Within r2SCAN+rVV10, InMe3 adsorbed on Ir(111), with a quarter layer of O in fcc hollows (2×2) (adsorbed without dissociation, 0.98/nm²) (remark: at best metastable, as a reacted form is lower in r2SCAN+rVV10) is found to have a shortest bond length between an In atom of the adsorbate and an Ir atom of the surface of 3.16 Å and a largest Δr(In–C) upon adsorption of 0.040 Å.